| Crystal | Space group | System | Functional | Remark | CQ(⁷³Ge) [MHz] | Asymmetry parameter of the electric-field-gradient (EFG) tensor |
|---|---|---|---|---|---|---|
| α-quartz GeO2 | P3121 | Al on Ge's site next to Hf on Ge's site, charge 0, spin 1/2, about C1 symmetry, nucleus: Ge with 4 O at 1.73 to 1.75 Å, 3.62 Å from the atom with the most spin | hybrid DFT (HSE06) | HSE06, which gave the structure, may spread the hole too far; the sign means little, as η is near 1 | 11.3 | 0.90 |